crystal  case  method  remark  result
GaSb (F-43m) with Bi replacing 3.12% of the Sb atoms (5.5×10²⁰ cm⁻³)  uncharged dopants in a regular array, lattice held at its r2SCAN+rVV10 size and shape before doping, -43m symmetry at the dopant  r2SCAN  not checked against measurements  mean bond distance between the bismuth atom and its first neighbours 2.702 angstrom; displacement Δr of Bi relative to the host lattice site 0.00 angstrom; average first-shell distance around the replaced atom in the undoped lattice 2.643 angstrom
Zn-site-doped ZnO (P63mc, [Bi]/([Bi]+[Zn]) = 2.78%, N_Bi = 1.2×10²¹ cm⁻³)  periodic doping, neutral charge state, lattice vectors held at pristine r2SCAN values, 3m symmetry at the dopant  r2SCAN  not checked against measurements  mean bond distance between the bismuth atom and its first neighbours 2.213 angstrom; shortest Bi nearest-neighbor distance 2.198 angstrom; longest Bi nearest-neighbor bond length 2.257 angstrom; displacement Δr of Bi relative to the host lattice site 0.04 angstrom; average first-shell distance around the replaced atom in the undoped lattice 1.973 angstrom
bismuth-doped Si₃Ge (P-4m2) containing 3.8×10²⁰ cm⁻³ of substitutional Bi_Ge (3.12% of that sublattice)  ordered alloy, neutral dopants in a periodic supercell, undoped r2SCAN lattice parameters, -42m site symmetry  r2SCAN  not checked against measurements  mean bond distance between the bismuth atom and its first neighbours 2.626 angstrom; displacement Δr of Bi relative to the host lattice site 0.00 angstrom; average first-shell distance around the replaced atom in the undoped lattice 2.396 angstrom